* ZrTiNi6 (Cmmm): DFT (LDA) (remark: doubtful: it includes the strain energy of another functional's geometry) formation energy referenced to the I4/mmm phases of TiNi3 and ZrNi3 15.23 meV atom⁻¹